First-principles data

crystal & system & method & shortest bond length from Ce to the ligand's sulfuryl O [Å] & longest bond length from Ce to the ligand's sulfuryl O [Å] & minimum Ce–O(H2O) bond distance [Å] & longest Ce–water bond distance [Å] \\
\hline
aqueous [Ce(SO4)2(H2O)5] & distorted capped square antiprismatic, singlet, ligand bound by 4 sulfuryl O; ligand, in any protonation state: sulfate & B3LYP-D4/C-PCM with no outer waters & 2.346 & 2.389 & 2.499 & 2.548 \\